Calculated properties

Within DFT-r2SCAN, an O vacancy with added H near the interface of amorphous HfO2 on amorphous InGaZn4O7 (0.6 Å into the amorphous InGaZn4O7 from interface 1) (remark: one site in one model; a nearby site is lower; a lower state of another sort isn't counted; includes a wider rearrangement of the stack; a lower structure may be missing; the passivant doesn't stay bonded at the defect; its depth differs with its charge; not checked against measurements) is found to have a binding energy (positive if bound) relative to interstitial H 5.8 Å into the amorphous InGaZn4O7 (Fermi level at the VBM of amorphous InGaZn4O7) of 1.49 eV and a binding energy (positive if bound) relative to interstitial H 5.8 Å into the amorphous InGaZn4O7 (Fermi level at the CBM of amorphous InGaZn4O7) of 1.49 eV.